Simulation summary

amorphous ternary oxide containing indium and zinc in a mole ratio of 2 to 1, O atom (bonded to 3 In; 3.58 Å from the defect) at an O vacancy (charge 0; the missing O was bonded to 4 In; nearest metals In at 1.7 Å, In at 2.4 Å, In at 2.5 Å, In at 2.8 Å and Zn at 3.7 Å)
functional: LAK on r2SCAN geometries
remark: such values missed their lab check; a learned potential made the glass; includes a lasting rearrangement of the glass
quadrupole coupling C_Q of ¹⁷O: 5.64 MHz

amorphous ternary oxide containing indium and gallium in a mole ratio of 1 to 2, O atom (bonded to 2 In and 1 Ga; 3.03 Å from the defect) at an O vacancy holding two H (charge 0; as two H on metals; the missing O was bonded to 2 In and 1 Ga; nearest metals Ga at 1.9 Å, Ga at 2.7 Å, In at 2.9 Å, Ga at 3.2 Å and In at 3.3 Å)
functional: LAK on r2SCAN geometries
remark: such values missed their lab check; a learned potential made the glass
quadrupole coupling C_Q of ¹⁷O: 5.62 MHz

amorphous ternary oxide containing indium and gallium in a mole ratio of 1 to 5, O atom (bonded to 1 In and 1 Ga; 3.58 Å from the defect) at an O vacancy with one H 2.9 Å away (charge -1; as H on metal; the missing O was bonded to 4 Ga; the metals nearest to the vacant site are Ga at 1.4 Å, Ga at 1.5 Å, Ga at 2.4 Å, Ga at 3.5 Å and Ga at 3.8 Å)
functional: LAK on r2SCAN geometries
remark: such values missed their lab check; a learned potential made the glass; metals trap two of the electrons, and in HSE06 such forms are almost never as stable as charge +1
quadrupole coupling C_Q of ¹⁷O: 4.67 MHz

amorphous mixed oxide of indium, gallium and zinc in the atomic proportions 2:3:1, O atom (bonded to 3 In and 1 Ga at 2.13 to 2.16 Å), defect-free quenched configuration #6
functional: r²SCAN
remark: such values missed their lab check; a learned potential made the glass
quadrupole coupling C_Q of ¹⁷O: 2.27 MHz
field-gradient asymmetry η: 0.81

amorphous ternary oxide containing gallium and zinc in a mole ratio of 2 to 1, O atom (bonded to 2 Ga and 1 Zn at 1.83 to 2.05 Å), defect-free quenched configuration #8
functional: HSE06 on r2SCAN geometries
remark: such values missed their lab check; a learned potential made the glass; the sign means little, as η is near 1
quadrupole coupling C_Q of ¹⁷O: 4.93 MHz

amorphous In-Ga-Zn oxide (In:Ga:Zn = 3:2:1), O atom (neighbours Ga at 1.86 Å (which has 4 O), In at 2.16 Å (5 O), In at 2.46 Å (6 O); 2.06 Å from the defect) at an O vacancy (charge +2; the missing O was bonded to 2 In and 1 Ga; nearest metals Ga at 2.1 Å, In at 2.4 Å, In at 2.4 Å, In at 3.5 Å and Ga at 3.7 Å)
functional: HSE06 on r2SCAN geometries
remark: such values missed their lab check; a learned potential made the glass
quadrupole coupling C_Q of ¹⁷O: 5.99 MHz
field-gradient asymmetry η: 0.35